[r2SCAN+rVV10//rev-vdW-DF2] dissociation of SiH3OC(CH3)(CHC(CH3)(O))* into SiH2OC(CH3)(CHC(CH3)(O))* and H* on Si-terminated RhSi(011) (MnP structure, b < a < c setting) (remark: the same calculation in rev-vdW-DF2 missed its lab check; the saddle is mainly another motion than the bond's breaking): ETS − E(gas-phase reactant) = -2.06 eV